Calculated properties

| Crystal | Space group | lab value | Theory | Remark | Formation enthalpy [eV/atom] |
|---|---|---|---|---|---|
| K3RbNa4Se4 | P-43m | - | PBE | doubtful: it includes the strain energy of another functional's geometry | -1.01 |
| cubic perovskite rubidium lead bromide | - | - | SevenNet-0 (machine-learned potential) | - | -1.37 |
| W2Mo2SeTe7 | P3m1 | - | r²SCAN | doubtful: it includes the strain energy of another functional's geometry | -0.23 |
| PdPtGaAl | P4mm | - | PBE | doubtful: it includes the strain energy of another functional's geometry | -0.70 |
| Al5NP3As | Imm2 | - | r²SCAN+D3(BJ) | - | -0.71 |
| MgHgF3 | Pm-3m | - | LDA | doubtful: it includes the strain energy of another functional's geometry | -2.58 |
| InB2P3 | Fmm2 | - | SevenNet-0 (machine-learned potential) | doubtful: it includes the strain energy of another functional's geometry | 0.20 |
| Sn2GeSi3N8 | Pm | - | SevenNet-l3i5 (machine-learned potential) | - | -0.42 |
| Mn2OSe | R-3m | - | r²SCAN | doubtful: it includes the strain energy of another functional's geometry | -1.07 |
| HfVMn | Imma | - | PBE | - | -0.25 |
| MgGeO2 | P3m1 | - | PBE | - | -1.66 |
| B20 cobalt monosilicide | - | formation enthalpy = -24 kcal/mol (FeSi type) | rSCAN | - | -0.47 |
| InAu2N | P4/mmm | - | SevenNet-l3i5 (machine-learned potential) | doubtful: it relaxed to a cell whose proportions differ from the given one's by over 8% | 0.68 |
| Ti2SnSiO8 | Pmmm | - | PBEsol | - | -2.60 |
| In4AlP4As | Imm2 | - | PBE+D3(BJ) | doubtful: it includes the strain energy of another functional's geometry | -0.26 |
| KBiO2 | R-3m | - | PBE | - | -1.29 |